Al₂Ba₂Se₅ [P3̄m1] | optB88-vdW | formation energy: -1.36 eV per atom
CuGaSe₃Zn [Cm] | DFT (PBEsol) | formation energy: -0.51 eV per atom